Crystal	Space group	Case	Method	Remark	Result	measured
triclinic K2MoO5	No. 1	no spin	r2SCAN+rVV10	-	D_calc 3.31 g/cm3; cohesive energy 4.66 eV atom⁻¹	-
trigonal ZrSc3N	No. 156	-	r²SCAN	-	volume 19.2 Å³ per atom	-
Mn2IrGe	P4/mmm	-	r²SCAN	-	net magnetization 0.00 Bohr magnetons per atom	-
monoclinic ZnCuMnP2	No. 6	-	r2SCAN+rVV10	-	net magnetization 0.00 Bohr magnetons per atom	-
RaSnWO6	Pc	-	r²SCAN	-	net magnetization 0.00 Bohr magnetons per atom	-
β-Fe2O5P	-	-	r2SCANh	-	net magnetization 0.00 Bohr magnetons per atom	-
orthorhombic Fe5N	No. 20	-	r²SCAN	-	D_calc 7.38 g/cm3; signed distance to the hull of all other phases (positive above) 71 meV per atom; cohesive energy 4.69 eV atom⁻¹; DOS(E_F) 0.50 per eV per atom	-
ZnCoO2	R3m	-	r2SCAN+U	-	D_calc 5.47 g/cm3	-
FePtBe2	I4/mmm	-	r²SCAN	-	D_calc 10.47 g/cm3; signed distance to the hull of all other phases (positive above) 63 meV per atom; cohesive energy 4.91 eV atom⁻¹; DOS(E_F) 0.14 per eV per atom	-
tetragonal Fe4SrSi2P2	No. 139	-	r²SCAN	-	formation enthalpy -0.51 eV atom⁻¹	-
zinc-blende cobalt mononitride	-	-	r²SCAN	-	D_calc 6.30 g/cm3; signed distance to the hull of all other phases (positive above) 119 meV per atom; cohesive energy 4.65 eV atom⁻¹; DOS(E_F) 0.47 per eV per atom	-
rhombohedral BiAc3Te3	No. 161	-	r2SCAN+rVV10	-	calculated band gap 0.96 eV	-
triclinic ZnAgCoMoVSi	No. 1	-	r²SCAN	the magnetic order is undecided	net magnetization 0.00 Bohr magnetons per atom	-
orthorhombic InNiGe	No. 62	-	r²SCAN	-	formation enthalpy -0.12 eV atom⁻¹	-
hexagonal SnIn3Fe3CoO12	No. 186	-	HSE	-	volume 11.8 Å³ per atom	-
monoclinic NiZnY2Se5	No. 8	-	r2SCAN+rVV10	-	formation enthalpy -1.42 eV atom⁻¹	-
Nd2MgTiO6	P21/c	-	HSE	4f levels left out	calculated band gap 5.04 eV	-
tetragonal SnCa2S4	No. 121	-	r2SCAN+rVV10	-	D_calc 3.09 g/cm3; signed distance to the hull of all other phases (positive above) 161 meV per atom; cohesive energy 4.37 eV atom⁻¹	SnCa2S4 (orthorhombic, Pnma): density = 2.9256 g/cm³ (calculated from X-ray cell)
hexagonal Hg3BiSe3SBr(10-13) surface	No. 186	-	r2SCAN+rVV10	perhaps lowered by a distortion	surface energy per unit area 0.40 J m⁻²	-
orthorhombic InAg2SbO6	No. 48	-	r2SCAN+rVV10	-	formation enthalpy -1.12 eV atom⁻¹	-
orthorhombic Al2GaMnTi4	No. 47	-	r²SCAN	-	compression modulus 110 GPa	-
tetragonal chromium monotelluride (CrTe)	No. 129	-	r2SCAN+rVV10	-	formation enthalpy -0.16 eV atom⁻¹	-
BaMgS2	I-42d	-	r2SCANh	-	calculated minimum direct band gap 3.94 eV; calculated band gap in the presence of spin-orbit coupling 3.94 eV; D_calc 3.48 g/cm3; signed distance to the hull of all other phases (positive above) 116 meV per atom	-
TaO2(NO3)	Cmce	-	r2SCAN+rVV10	-	calculated band gap 2.88 eV	-
tetragonal YTl8KTe6	No. 87	-	r2SCAN+rVV10	-	shear modulus G 14.9 GPa; elastic modulus (E) 37 GPa	-
cubic ZrCo2Ge	No. 225	-	r²SCAN	-	volume 13.7 Å³ per atom	-
rhombohedral AuZn2TlO4	No. 166	-	r²SCAN	-	formation enthalpy -1.06 eV atom⁻¹	-
Ti3BC2	Cmcm	(010) surface	r²SCAN	-	surface energy per unit area 2.16 J m⁻²	-
Li3Y2InF12	P2/c	-	r²SCAN	-	formation enthalpy -3.67 eV atom⁻¹	-
Al2C	P63/mmc	no spin	r2SCAN+rVV10	-	formation enthalpy -0.07 eV atom⁻¹	-
hexagonal CoErGe	No. 189	-	PBEsol+DMFT at 600 K with a fixed double counting, paramagnetic	4f levels left out; 4f moments left out	paramagnetic DMFT band gap 0.0 eV; m*/m_DFT from DMFT 2.00; γ per formula unit (DMFT) 9.1 mJ/(mol K²); largest equal-time local moment ⟨m_z²⟩^(1/2) from dynamical mean-field theory (DMFT) 1.56 μB; largest long-lived local moment along one axis in paramagnetic DMFT 0.60 μB	-
Ca3Hf2Ge	Pm	-	r²SCAN	-	volume 30.1 Å³ per atom	-